Computed values

According to rev-vdW-DF2, N [P63/mmc] (-2% biaxial strain in the (0001) plane) (remark: doubtful: two programs disagree under rev-vdW-DF2) has a mean atomic volume of 21.3 Å³/atom.